DFT results

reactant-side complex (gas-phase protolysis, SiH3N(CH3)2 + HCl → SiH3Cl + HN(CH3)2), S = 0 / ωB97X-D3(BJ) / relative entropy at 298 K and 1 bar (vs. separated reactants): -130.8 J/(mol K) / net charge of the first reactant fragment from Hirshfeld population analysis: 0.16 e
aqueous-phase ligand exchange between [VOF2(OH)(H2O)2] and HF yielding [VOF3(H2O)2] + H2O / PBE0-D3(BJ)/SMD//B3LYP-D4 with 12 explicit outer waters (remark: not checked against measurements, and ωB97M-V/SMD's mean absolute error on binding constants is 1.8 log units; a species may have a lower form) / decadic logarithm of Keq at 25 °C: 2.0
CsCl-type IrAl(110) with one adsorbed C atom per cell, 101 Å² surface cell / DFT-r2SCAN (remark: not checked against measurements; a wider cell would probably scatter more) / fraction of reflected electrons with conserved in-plane wavevector: 0.90 / interband reflection probability of electrons: 0.07
gas-phase dissociative electron attachment e⁻ + AlCl3(NCMe) → AlCl3⁻ + MeCN, NCMe: acetonitrile / CCSD(T)//ωB97X-D3(BJ) (remark: not checked against measurements) / 0 K thermochemical limit for the reaction: -0.10 eV